Task: estimate the r²SCAN result for MnGa4Al (I4/mcm).
Answer: electronic DOS in a window of about ±0.4 eV centered on the Fermi energy 0.473 states/eV per atom, spin polarisation near the Fermi level -31.17 % and maximum local spin moment 2.515 μB